crystal	space group	case	functional	remark	formation energy E_f [eV]
Pa3P4	#220	neutral P-site vacancy (V_{P}), protactinium-rich, 28 atoms/cell	r2SCAN meta-GGA	-	0.8
Au5Ag7	#25	neutral Au self-interstitial (Au_{i}), silver-rich, 36 atoms/cell	r2SCAN meta-GGA	-	3.4
LiVO2	#141	neutral Li-site vacancy (v_{Li}), 32-atom supercell, elemental reference states	r2SCAN meta-GGA	-	2.5
Ba2Lu2O5	#46	neutral Li at an interstitial site (Li_{i}), 36-atom supercell, elemental reference states	DFT (PBEsol)	doubtful	1.0
La9In3N2	#164	neutral La self-interstitial (La_{i}), 28-atom supercell, elemental reference states	optB88-vdW	doubtful: it includes the strain energy of another functional's geometry	3.1
NbW3MoC5	P3m1	neutral C vacancy (site 3 of 5), 40-atom cell, from the pure elements	SG4	doubtful: it includes the strain energy of another functional's geometry	2.7
Fe2Co5Si	#55	neutral Fe-site vacancy (V_{Fe}), 32-atom supercell, elemental reference states	HSE06 hybrid DFT	doubtful: it includes the strain energy of another functional's geometry	1.7
ScHfPt6	#123	neutral Hf-on-Sc antisite (Hf_{Sc}), 32-atom supercell, elemental reference states	DFT (PBEsol)	-	-0.1
Sc8Bi3AsTe4	R-3m	neutral Bi-on-Te antisite (site 1 of 2), 32-atom cell, from the pure elements	BEEF-vdW	doubtful: it includes the strain energy of another functional's geometry	1.1
RbInBiH	#160	neutral H-site vacancy (V_{H}), 32-atom supercell, elemental reference states	DFT (PBEsol)	-	0.5
Zr4AlN3	#194	neutral N-site vacancy (V_{N}) (site 1 of 2), 48-atom supercell, elemental reference states	PET-MAD-S 1.6 (machine-learned potential)	-	3.1
Rh4Zn2SnSi	#123	neutral C at an interstitial site (C_{i}), 32-atom supercell, elemental reference states	r2SCAN meta-GGA	-	2.3
Ca4MgAg	#123	neutral Ca self-interstitial (Ca_{i}), 24-atom supercell, elemental reference states	DFT (PBEsol)	-	2.1
YScAl2N4	#12	neutral N-site vacancy (V_{N}) (next to 3 Al, 2 Sc and 1 Y), 32-atom supercell, elemental reference states	DFT (PBEsol)	-	3.6
Y2Ni4Ga3Si	#115	neutral Ni-site vacancy (V_{Ni}) (site 2 of 3), 30-atom supercell, elemental reference states	r²SCAN+rVV10	-	1.0
La7Ir3	#186	neutral La-site vacancy (V_{La}) (site 3 of 3), lanthanum-rich, 40 atoms/cell	HSE06 hybrid DFT	doubtful: it includes the strain energy of another functional's geometry	1.9
Mg2Zn2Se3Te	#8	neutral Mg-site vacancy (V_{Mg}) (site 1 of 2), 32-atom supercell, elemental reference states	DFT-LDA	doubtful: it includes the strain energy of another functional's geometry	4.5
ZrSHBr	-	neutral Br-site vacancy (V_{Br}) in a sheet, 48-atom supercell, elemental reference states	r²SCAN+rVV10	-	3.4
Ca2Pt2Ge	#43	neutral Ge-on-Pt antisite (Ge_{Pt}), 30-atom supercell, elemental reference states	DFT (PBEsol)	-	1.3
Lu2Ge2O7	#12	neutral O-site vacancy (V_{O}) (site 2 of 3), 33-atom supercell, elemental reference states	r²SCAN+rVV10	-	4.6
Sn2Ge5C	#6	neutral Sn-site vacancy (V_{Sn}) (next to 3 Ge and 1 Sn), 32-atom supercell, elemental reference states	r2SCAN meta-GGA	-	0.8
Fe2Pt3Ni3	#47	neutral Pt-on-Fe antisite (Pt_{Fe}), 32-atom supercell, elemental reference states	r²SCAN+rVV10	doubtful: it includes the strain energy of another functional's geometry	0.8
TaW3S8	Imm2	neutral W vacancy (site 1 of 2), 24-atom cell, from the pure elements	rVV10	-	5.3
Zn3InFeO6	#160	neutral O-site vacancy (V_{O}) (site 4 of 6), 33-atom supercell, elemental reference states	DFT (PBEsol)	not the ground state	3.7